Formula	Space group	Case	Functional	Remark	Result
GaCl2(AsH3)⁺ formation from gas-phase GaCl3(AsH3) (e⁻ + GaCl3(AsH3) → GaCl2(AsH3)⁺ + Cl + 2e⁻)	-	-	ωB97M-V//ωB97X-D3(BJ)	not checked against measurements	reaction threshold energy from thermochemistry at 0 K 11.07 eV
Cu	Fm-3m	P_Cu–S_Cu defect pair, 108-site supercell, 4.44 Å apart, on lattice sites 4.37 Å apart, sharing 2 host neighbours	DFT (r2SCAN)	-	shortest S-Cu interatomic distance 2.51 Å; displacement of S from the ideal lattice site 0.05 Å
pair of neutral Mn and Cs atoms in vacuum	-	lowest electronic state found, head-on collision, by centre-of-mass energy	scalar-relativistic PBE0	not checked against measurements	minimum internuclear distance at a collision energy of 1000 eV 0.620 Å; minimum internuclear distance at a collision energy of 3000 eV 0.4448 Å
pair of neutral Ni and Pb atoms in vacuum	-	lowest electronic state found, spin-unrestricted	scalar-relativistic r2SCAN	-	⟨S**2⟩ at r = 0.35 Å 6.01; ⟨S**2⟩ at r = 0.4 Å 2.02; ⟨S**2⟩ at r = 0.45 Å 2.01; ⟨S**2⟩ at r = 0.5 Å 2.01; ⟨S**2⟩ at r = 0.6 Å 2.01; ⟨S**2⟩ at r = 0.7 Å 2.01
gaseous ZrCl3(OEt)	-	name: trichloro(ethoxo)zirconium	ωB97M-V without VV10//ωB97X-D3(BJ)	-	dipole moment 3.69 D
Cu_4 cluster supported on bare rutile TiO2(110)	-	unreacted with the surface	DFT-PBEsol	the same calculation in r2SCAN+rVV10 missed its lab check; depends on the slab's thickness	energy of the heaped or upright form less the flat-lying form 0.01 eV
free-standing ZrO2 slab (parent phase: tetragonal P42/nmc, orientation: (001), cation layers: 6)	-	indexed on a 3.6 × 3.6 × 5.2 Å cell, with 1 × (O replaced by NH) on each face per 26 Å² cell	one-shot HSE06 on r2SCAN+rVV10 orbitals and geometries	not checked against measurements; sensitive to the arrangement of H; the k-mesh can miss a band edge	E_vac − E_VBM averaged over both surfaces 6.31 eV; mean electron affinity of the two faces 2.30 eV; calculated band gap Eg (counting any surface states) 4.0 eV
amorphous InGaZnO4	-	O atom (bonded to 1 In, 1 Ga and 2 Zn; 3.89 Å from the defect) at interstitial H (charge -1; as a hydroxyl; nearest metals Ga at 2.5 Å, Ga at 2.7 Å, In at 2.8 Å, Ga at 3.2 Å and Zn at 3.2 Å)	DFT (r2SCAN)	such values missed their lab check; a learned potential made the glass; it may ionize in a larger cell; metals trap two of the electrons, and in HSE06 such forms are almost never as stable as charge +1; includes a lasting rearrangement of the glass	C_Q (e²qQ/h) of ¹⁷O 3.26 MHz; quadrupole asymmetry parameter η 0.84
TiN	Fm-3m	nickel dopant on a nitrogen site, rich limits set by the pure elements or spontaneous vacancies, ignoring other compounds	RPBE on r2SCAN geometries	not checked against measurements	dissolution energy of Ni from bulk Ni (Ti-rich) 2.60 eV; dissolution energy of Ni from bulk Ni (N-rich) 4.37 eV
Al3Ta	I4/mmm	tantalum interstitial, D022 structure	RPBE	the same calculation in r2SCAN missed its lab check on diffusion in compounds; its lowest form is Ta on Al's site plus Al interstitial	migration barrier perpendicular to the c axis 2.09 eV; basal-plane diffusion activation energy Q, E_f + Em, stoichiometric composition at 300 °C 7.07 eV; Em (⊥ c) from the lowest metastable minimum on the path 1.59 eV; transition-state energy for basal-plane migration, referenced to the unreconstructed defect 0.65 eV; Em along c 2.13 eV; defect formation energy plus migration barrier along the c axis, stoichiometric crystal at 300 °C 7.11 eV
gas-phase dissociative electron attachment e⁻ + SH(OEt) → S(OEt)⁻ + H	-	-	ωB97M-V//ωB97X-D3(BJ)	not checked against measurements	reaction threshold energy from thermochemistry at 0 K 1.59 eV
a free-standing (10-10) film of 12 cation layers cut from α (corundum, R-3c) Al2O3	-	indexed on a 4.8 × 4.8 × 13.0 Å cell, with 2 H2O taken up on each face per 62 Å² cell	r2SCAN+rVV10	not checked against measurements	average Bader charge on the cations of cation plane 1, counting inwards from the surface (mean of the two sides) 2.50 e; average Bader charge on the cations of cation plane 2, counting inwards from the surface (mean of the two sides) 2.51 e; average Bader charge on the cations of cation plane 3, counting inwards from the surface (mean of the two sides) 2.52 e; average Bader charge on the cations of cation plane 4, counting inwards from the surface (mean of the two sides) 2.52 e; average Bader charge on the cations of cation plane 5, counting inwards from the surface (mean of the two sides) 2.52 e; average Bader charge on the cations of cation plane 6, counting inwards from the surface (mean of the two sides) 2.52 e
Mo(CO)6 on the (101) surface of α-cristobalite SiO2 carrying 4.9 Si–CH3 groups per nm²	-	coverage 0.61 per nm², intact	rev-vdW-DF2//r2SCAN+rVV10	not checked against measurements	electronic adsorption energy ΔE_ads, exothermic negative -0.28 eV
4H-SiC(000-1) with single-bilayer steps and hydrogen passivation everywhere but the reaction site	-	reaction SiCl4(g) → SiCl3* + Cl* (dissociative adsorption) at two neighbouring atoms of a step's edge (bare Si and bare Si), 2.62 nm² cell	rev-vdW-DF2//r2SCAN+rVV10	not checked against measurements; a structure isn't fully relaxed; its electronic state is in doubt	ΔE_ads before reaction (negative if bound) -0.41 eV; reaction energy ΔE, separated reactants → product -3.09 eV
gaseous AlMe3(AsH3)	-	name: (arsine)trimethylaluminium	CCSD(T)//ωB97X-D3(BJ)	not checked against measurements	vertical ionization potential 9.33 eV; adiabatic IP 8.29 eV; adiabatic electron affinity (AEA) with the anion as a loose complex of fragments 0.44 eV; VDE (fragmented anion, loosely held together) 2.66 eV
H-transfer step from adsorbed COH to the W(110) surface, COH* → CO* + H*	-	-	RPBE//rev-vdW-DF2	not checked against measurements	energy change of the surface reaction, each species adsorbed on its own -0.63 eV
gaseous Hf(NH2)2(NMe2)2	-	name: diamidobis(dimethylamido)hafnium	ωB97M-V//ωB97X-D3(BJ)	-	positive-ion energy change on relaxing from the neutral's geometry -0.74 eV
wurtzite AlN	-	nitrogen vacancy, net spin 0 μB at charge +1 and 1 μB at charge 0	DFT (r2SCAN)	such values missed their lab check	E_rel (q = +1, from the q = 0 geometry) 0.94 eV; HR factor, q = +1, starting at the q = 0 geometry 18; ħω_eff, charge state q = +1, along the +1/0 configuration coordinate 45 meV; E_rel (q = 0, from the q = +1 geometry) 0.92 eV; HR factor, q = 0, starting at the q = +1 geometry 17; ħω_eff, charge state q = 0, along the +1/0 configuration coordinate 46 meV
t-HfO2:Ba (P42/nmc) with 6.25% Ba on the cation sublattice and 3.12% charge-compensating V_O on the O sublattice	-	clamped to the polar phase's (001) plane at 0% biaxial strain, in its own lowest orientation, one quasi-random Hf30Ba2O62 cell	r2SCAN+rVV10	not checked against measurements; the tetragonal cell is distorted, and is tetragonal only on average	ε∞ (mean) 4.66
amorphous In-Ga-Zn oxide (In:Ga:Zn = 1:4:1)	-	O atom (bonded to 3 Ga; 2.95 Å from the defect) at interstitial H (charge -1; as H on metal; nearest metals Ga at 1.6 Å, Ga at 2.5 Å, In at 2.7 Å, Ga at 2.9 Å and Ga at 3.4 Å)	LAK on r2SCAN geometries	such values missed their lab check; a learned potential made the glass; usually not the lowest form at this charge	C_Q (e²qQ/h) of ¹⁷O 5.31 MHz
gaseous Al(NMe3)	-	name: (trimethylamine)aluminium	ωB97X-D3(BJ)	-	zero-point energy EZP 3.343 eV
monoclinic (P21/c) Hf0.25Zr0.75O2 with Sc on 6.25% of the cation sites and compensating vacancies on 1.56% of the O sites	-	stress-free, one quasi-random Zr23Hf7Sc2O63 cell	r2SCAN+rVV10	not checked against measurements	isotropic aggregate bulk modulus, (KV + KR)/2 181 GPa; Hill average of the shear modulus, μH 93 GPa
non-crystalline In–Ga–Zn oxide with [In]:[Ga]:[Zn] = 4:2:3	-	Ga atom (bonded to 5 O; 3.56 Å from the defect) at an O vacancy holding two H (charge 0; as two H on metals; the missing O was bonded to 4 In; nearest metals In at 2.1 Å, In at 2.2 Å, In at 2.6 Å, In at 2.6 Å and In at 3.3 Å)	LAK on r2SCAN geometries	such values missed their lab check; a learned potential made the glass	nuclear quadrupole coupling constant C_Q of ⁷¹Ga 15.9 MHz
solid Ru(C12H27P)2(C3H5O3)2(CO)2 (C12H27P has SMILES CCCCP(CCCC)CCCC, C3H5O3 has SMILES COCC(=O)[O-])	-	molecular crystal, space group C2/c, 2 formula units per primitive cell	r2SCAN-D4//rev-vdW-DF2	the same calculation in rev-vdW-DF2 missed its lab check on differences between like compounds	E_sub (no ZPE or thermal corrections) 199.5 kJ mol⁻¹; subl. enthalpy (298 K, ΔE_static − 2RT approximation) 194.5 kJ mol⁻¹; D4 dispersion correction to the static sublimation energy 126.2 kJ mol⁻¹
Cl-covered Mo(100) at a coverage of 15.2 Cl atoms/nm², starting from the clean surface	-	0.79 nm² cell	r2SCAN+rVV10	a rebuilt layer, which a real surface needn't reach; r2SCAN+rVV10's magnetism here may be an artefact	back-bond scission count per cell 7
Ta	Im-3m	under a constant hydrostatic tension of 2 GPa, in tension along [100], other stresses relaxed, stress and strain counted from the hydrostatic state	RPBE	-	σ_true (tension, ε = 15%) 11.7 GPa; σ_true (tension, ε = 16.6%) 11.9 GPa; σ_true (tension, ε = 17.5%) 11.8 GPa; σ_true (tension, ε = 18.1%) 11.7 GPa; σ_true (tension, ε = 18.8%) 11.3 GPa; σ_true (tension, ε = 20%) 10.5 GPa
the gas-phase dissociation Ir(iPr-amd)(CO)2 → Ir(iPr-amd)(CO) + CO	-	iPr-amd: N,N'-diisopropylacetamidinato	r2SCAN-D4//ωB97X-D3(BJ)	not checked against measurements	BDE(0 K) 3.14 eV
pair of neutral P and S atoms in vacuum	-	lowest electronic state found, head-on collision, by centre-of-mass energy	scalar-relativistic LDA	not checked against measurements	minimum internuclear distance at a collision energy of 1 eV 1.457 Å; minimum internuclear distance at a collision energy of 3 eV 1.416 Å; minimum internuclear distance at a collision energy of 10 eV 1.315 Å; minimum internuclear distance at a collision energy of 30 eV 1.153 Å; minimum internuclear distance at a collision energy of 100 eV 0.895 Å; minimum internuclear distance at a collision energy of 300 eV 0.635 Å
β-Si3N4(0001) with surface densities of 6.0 nm⁻² for NH2 and 6.0 nm⁻² for NH	-	band of the symmetric N-H stretch of weakly hydrogen-bonded NH2 bonded to Si (one mode per cell) at the reacting site after the step N-H* + SiMe3Cl → N-SiMe3* + HCl, 1.5 nm² cell	DFT-PBEsol	not checked against measurements; the product may have lower forms; rough, from few k-points	sum of the two in-plane components of the infrared intensity per cell 210 km/mol
gas-phase reaction GeMe3(NMe2) → GeHMe3 + MeN=CH2	-	-	transition-state theory on PBE0-D3(BJ)	not checked against measurements	log10(k∞/s⁻¹) at 200 °C -23.4; log10(k∞/s⁻¹) at 300 °C -16.9; log10(k∞/s⁻¹) at 400 °C -12.4
amorphous In-Zn mixed oxide with a molar In-to-Zn ratio of 2:1	-	O atom (bonded to 2 In and 2 Zn; to 1 In and 2 Zn without the defect; 2.63 Å from the defect) at an O vacancy holding two H (charge 0; as two H on metals; the missing O was bonded to 4 In; nearest metals In at 2.1 Å, In at 2.2 Å, In at 2.7 Å, In at 3.0 Å and In at 3.5 Å)	LAK on r2SCAN geometries	such values missed their lab check; a learned potential made the glass; the structure isn't a minimum in HSE06	C_Q (e²qQ/h) of ¹⁷O -3.49 MHz
the reaction Ru(OH)* + H* → Ru* + H2O* on Ru(0001)	-	-	harmonic transition-state theory on rev-vdW-DF2	this method missed its lab check on barriers; the saddle is only one stage's, and another may be higher; DFT didn't follow the whole path	log10 k_fwd (s⁻¹ per site, unit coverages) at 200 °C -4.2; log10 k_fwd (s⁻¹ per site, unit coverages) at 300 °C -1.1; log10 k_fwd (s⁻¹ per site, unit coverages) at 400 °C 1.0; common logarithm of the rate constant of the back reaction in s⁻¹ per site, at 300 °C and unit coverages 7.3